First-principles data

We ran r2SCAN+rVV10 on the reaction SiMe2(nOct)(NMe2) → SiC11H26N* + CH3* (SiMe2(nOct)(NMe2) = (dimethylamino)dimethyl(octyl)silane) on clean W(110) surface (1.48 nm² of surface per supercell) (remark: crowded by its periodic images) and found that its Si-C distance at the transition state (a bond that the reaction breaks) is 2.06 Å and its lower bound on the transition state's imaginary frequency is 117 cm-1. We ran r2SCAN+rVV10 on the reaction SiH2Cl2(g) → SiHCl2* + H* (dissociative adsorption) at two neighbouring top atoms (bare C and bare C) on otherwise H-covered 4H-SiC(000-1) (slab model with a 0.98 nm² lateral cell) and found that its Si-C distance at the transition state (a bond that the reaction forms) is 4.47 Å, its H-C distance at the transition state (a bond that the reaction forms) is 1.62 Å, its Si-H distance at the transition state (a bond that the reaction breaks) is 1.59 Å and its lower bound on the transition state's imaginary frequency is 465 cm-1. We ran r2SCAN+rVV10 on the etch step (*O)SiF3 + CF2(g) → SiF3-CF2-*O (CF2 inserting into the Si-O back bond; once the site has reacted with 2 HF) on (101)-oriented α-cristobalite SiO2 with 4.9 single surface silanol groups per square nanometer (simulation box with 1.63 nm² in-plane area) and found that its Si-C distance at the transition state (a bond that the reaction forms) is 1.88 Å, its O-C distance at the transition state (a bond that the reaction forms) is 1.72 Å, its Si-O distance at the transition state (a bond that the reaction breaks) is 1.86 Å and its lower bound on the transition state's imaginary frequency is 222 cm-1. When the etch step (*Si)(*SiH)2SiH + CF2(g) → (*Si)(*SiH)SiH-CF2-*SiH (CF2 inserting into the Si-Si chain bond) on Si(110) with a monolayer of H (one on each outermost Si atom) (simulation box with 1.25 nm² in-plane area) is calculated with r2SCAN+rVV10, the Si-C distance at the transition state (a bond that the reaction forms, shorter of two) is 1.91 Å, the Si-C distance at the transition state (a bond that the reaction forms, longer of two) is 2.52 Å and the Si-Si distance at the transition state (a bond that the reaction breaks) is 2.62 Å.